Simulation summary

| Formula | System | Functional | Remark | Result |
|---|---|---|---|---|
| non-crystalline HfO2 with 6.7 surface OH groups per square nanometer | inhibitor layer of CF3C2H4SH (bound by CF3C2H4SH + OH* → C3H4SF3* + H2O), 1.19 nm² cell | optB88-vdW//r2SCAN+rVV10 | r2SCAN+rVV10 missed its lab check on layers' densities and losses; one patch of a glass that a learned potential made | incremental reaction energy per molecule from 0 to 0.8 molecules per nm² -0.23 eV |
| bare Cu(100) | inhibitor layer of butanethiol (bound by BuSH → C4H9S* + ½ H2), 1.01 nm² cell | RPBE//r2SCAN+rVV10 | r2SCAN+rVV10 missed its lab check on layers' densities and losses | incremental reaction energy per molecule from 0 to 1 molecules per nm² -0.62 eV |
| distorted cubic TaN(100), bare | inhibitor layer of trimethoxy(propyl)silane (bound by Si(nPr)(OMe)3 → SiC6H15O3* + ½ H2), 1.54 nm² cell | RPBE//r2SCAN+rVV10 | r2SCAN+rVV10 missed its lab check on layers' densities and losses; its electronic state is in doubt | incremental reaction energy per molecule from 0 to 0.6 molecules per nm² 0.22 eV |
| bare tungsten(110) | inhibitor layer of benzenethiol (bound by PhSH → C6H5S* + ½ H2), 1.48 nm² cell | r2SCAN+rVV10 | this method missed its lab check on layers' densities and losses | incremental reaction energy per molecule from 0 to 0.7 molecules per nm² -4.84 eV |
| (0001)-oriented Ru with a (2×2) superstructure of hcp-bound O (one O per four surface Ru atoms) | inhibitor layer of butanethiol (bound by BuSH → C4H9S* + ½ H2), 1.76 nm² cell | optB88-vdW//r2SCAN+rVV10 | r2SCAN+rVV10 missed its lab check on layers' densities and losses | incremental reaction energy per molecule from 0 to 0.6 molecules per nm² -1.94 eV |
| bare TiN(100) | inhibitor layer of phenylphosphonic acid (bound by PhPO3H2 → PC6H6O3* + ½ H2), 1.78 nm² cell | r2SCAN+rVV10 | this method missed its lab check on layers' densities and losses; its electronic state is in doubt | incremental reaction energy per molecule from 0 to 0.6 molecules per nm² -3.61 eV |
| bare NiAl(110) | inhibitor layer of butanethiol (bound by BuSH → C4H9S* + ½ H2), 0.92 nm² cell | RPBE//r2SCAN+rVV10 | r2SCAN+rVV10 missed its lab check on layers' densities and losses | incremental reaction energy per molecule from 0 to 1.1 molecules per nm² -0.28 eV |
| bare Rh(111) | inhibitor layer of butanethiol (bound by BuSH → C4H9S* + ½ H2), 0.99 nm² cell | RPBE//r2SCAN+rVV10 | r2SCAN+rVV10 missed its lab check on layers' densities and losses; its electronic state is in doubt | incremental reaction energy per molecule from 0 to 1 molecules per nm² -1.01 eV |
| amorphous MoO3 with 4.1 OH per nm² (a model of molybdenum's native oxide) | inhibitor layer of bis(dimethylamino)dimethylsilane (bound by SiMe2(NMe2)2 + H* → SiC4H12N* + C2H7N), 1.46 nm² cell | HSE06-D3(BJ)//r2SCAN+rVV10 | r2SCAN+rVV10 missed its lab check on layers' densities and losses; one patch of a glass that a learned potential made; this layer may not form | incremental reaction energy per molecule from 0 to 0.7 molecules per nm² -1.30 eV |
| bare platinum(111) | inhibitor layer of butylphosphonic acid (bound by BuPO3H2 → PC4H10O3* + ½ H2), 1.67 nm² cell | r2SCAN+rVV10 | this method missed its lab check on layers' densities and losses; this form may be reached only by further steps | incremental reaction energy per molecule from 0 to 0.6 molecules per nm² -1.19 eV |
| OH-terminated wz-CoO(0001), 5.7 bridge-bonded OH per nm², a model for cobalt's native oxide | inhibitor layer of bis(dimethylamino)dimethylsilane (bound by SiMe2(NMe2)2 + H* → SiC4H12N* + C2H7N), 1.40 nm² cell | rev-vdW-DF2//r2SCAN+rVV10 | r2SCAN+rVV10 missed its lab check on layers' densities and losses; this form may be reached only by further steps; this method nearly closes the oxide's gap | incremental reaction energy per molecule from 0 to 0.7 molecules per nm² -1.02 eV |
| bare iridium(111) | inhibitor layer of butanethiol (bound by BuSH → C4H9S* + ½ H2), 1.59 nm² cell | optB88-vdW//r2SCAN+rVV10 | r2SCAN+rVV10 missed its lab check on layers' densities and losses | incremental reaction energy per molecule from 0 to 0.6 molecules per nm² -1.95 eV |
| Si0.5Ge0.5(100) with OH on each dimer's Si and H on its Ge, on alternate sides of the row | inhibitor layer of aniline (bound by aniline → C6H6N* + H*, opening a bond of the surface), 1.22 nm² cell | r2SCAN+rVV10 | this method missed its lab check on layers' densities and losses; this layer may not form | incremental reaction energy per molecule from 0 to 0.8 molecules per nm² -0.92 eV |